crystal  symmetry  case  theory  remark  result  measured
Pb3Ta3SeS5  P31m  -  DFT (PBE)  -  atomic volume 22.8 Å³/atom  -
MoTiCS  P-6m2  -  DFT (PBEsol)  -  D(E) averaged from about 0.2 eV below to about 0.2 eV above EF 0.458 states/eV per atom  -
HfZr2CN2  Imm2  -  PET-OMAD-S (machine-learned potential)  -  bulk elastic modulus 235 GPa  -
half-Heusler BiPtLu  -  -  DFT (PBE)  doubtful: it includes the strain energy of another functional's geometry  formation enthalpy -0.89 eV atom⁻¹  -
Al3GaPSbAs2  Amm2  neutral V_Al defect (next to 2 As, 1 P and 1 Sb), 32-atom cell, from the pure elements  PBEsol+D3  doubtful: it includes the strain energy of another functional's geometry  ΔEf 3.13 eV  -
In6TeSe3S2  -  P_S defect in a sheet, 1 in 6  MACE-MPA-0+D3(BJ) (machine-learned potential)  -  substitution energy 1.69 eV  -
NbW3S3Se4Te  Cm  -  MACE-MPA-0 (machine-learned potential)  doubtful: it includes the strain energy of another functional's geometry  formation enthalpy -0.64 eV atom⁻¹  -
In2GaB3N3P3  P31m  -  HSEsol  -  calculated band gap Eg 0.83 eV  -
(010) NbTaCN surface  Cm  4.5 Å film  DFT (PBE)  -  mean nearest-neighbour (NN) spacing 2.096 Å; z_max − z_min of the slab's atomic positions 2.830 Å; smallest interatomic separation 2.010 Å  -
BiSbS3  C2/m  isolated sheet, 2 layers  PBEsol+D3  -  calculated band gap Eg 0.48 eV  -
NaReO4  I41/a  (001) surface, 11.5 Å film  DFT (r2SCAN)  -  calculated Eg (direct) 3.816 eV  -
AgMg  R-3m  -  DFT (PBE)  -  D(E) averaged from about 0.4 eV below to about 0.4 eV above EF 0.295 states/eV per atom; free-carrier plasma energy averaged over all directions 8.422 eV; in-plane Drude plasma frequency 8.457 eV; c-axis unscreened plasma energy 8.351 eV; (ρλ)_avg over directions 9.299 10⁻¹⁶ Ω m²; bulk resistivity × MFP, basal plane 9.204 10⁻¹⁶ Ω m²  -
CdZnSeTe  R3m  (11-20) surface, 8.6 Å film  DFT (r2SCAN)  -  calculated Eg (direct) 1.920 eV  -
In6P4SbAs  Cm  -  GFN1-xTB (tight binding)  -  VRH shear modulus G 18.91 GPa; Hill-averaged Young's modulus 51.47 GPa; Γ-point frequency of the computational cell's topmost phonon branch 339.0 1/cm; νH 0.361; HV (empirical estimate) 2.856 GPa; polycrystalline longitudinal sound velocity 4.159 km s⁻¹  -
In2GaAs3  Cm  neutral In vacancy (site 3 of 4), 36-atom cell, from the pure elements  MACE-MPA-0 (machine-learned potential)  -  ΔEf 2.02 eV  -
wurtzite CuCl  P63mc  -  hybrid DFT (HSE06)  -  calculated Eg (direct) 2.382 eV  CuCl (zincblende, F-43m): band gap 3.4 eV
(110) zinc-blende BP surface  F-43m  20.9 Å film  vdW-DF-C09  -  conduction band minimum below the vacuum level 5.06 eV  -
(11-20) CuPt-ordered AlGaAs2 surface  -  8.1 Å film  MS2  -  ionisation energy 5.43 eV  -
cuprite Cu2O  -  F_O defect, 1 in 8  DFT (LDA)  -  substitution energy 1.73 eV  -
BiGaO3  R3c  (11-20) surface, 8.3 Å film  DFT (PBEsol)  -  surface formation energy 1.04 J/m^2  -
Cd3Ir3Th2La  Amm2  -  optB88-vdW  doubtful: it includes the strain energy of another functional's geometry  formation enthalpy -0.66 eV atom⁻¹  -
InGaBi2  R3m  -  DFT (PBE)  -  D(E) averaged from about 0.4 eV below to about 0.4 eV above EF 0.129 states/eV per atom  -
Bi2Te3  -  isolated sheet  PBEsol+D3(BJ)  -  calculated maximum bandgap in the neighbourhood of the Fermi energy 0.930 eV; calculated HOMO-LUMO energy gap ΔEHL 0.930 eV  -
(100) ZnNaSb surface  P4/nmm  6.6 Å film  CHGNet 0.3.0 (machine-learned potential)  -  surface formation energy 0.15 J/m^2  -